1. NbOI2-type TaOClI monolayer, Cl/I bridge-ordered, metals dimerized across Cl, high-symmetry nonpolar form, at the FE lattice parameters: r2SCAN+rVV10 (remark: not checked against measurements; it has no polar well) E_tot − E_tot(polar) 0.0 meV per 8-atom cell
2. an NbOI2-type monolayer of TiOI2, in a form that is antipolar, with alternate rows of cells reversed, on the polar form's lattice: LDA (remark: not checked against measurements; rough, as the gap is nearly or fully closed; the gap closes away from the polar form, so it's sensitive to the k-mesh) E_tot − E_tot(polar) 0.4 meV per 8-atom cell